First-principles data

* BaSrZrSnO6 (F-43m, cubic), conduction electrons: r²SCAN + SOC Seebeck coefficient at 600 K and a carrier concentration of 1e+18 cm⁻³ -653 uV/K, Seebeck coefficient at 600 K and a carrier concentration of 1e+19 cm⁻³ -456 uV/K, Seebeck coefficient at 600 K and a carrier concentration of 1e+20 cm⁻³ -272 uV/K, Seebeck coefficient at 600 K and a carrier concentration of 1e+21 cm⁻³ -138 uV/K